Formula & Space group & Functional & Remark & ΔH$_{mix}$ relative to PdCu (Pm$\bar{3}$m) and HgCu (Pm$\bar{3}$m) [meV/atom] \\
\hline
trigonal Cu$_{3}$HgPd$_{2}$ & P$\bar{3}$m1 & DFT (PBEsol) & doubtful: the cell and its end members may not have kept one structure & -45.12 \\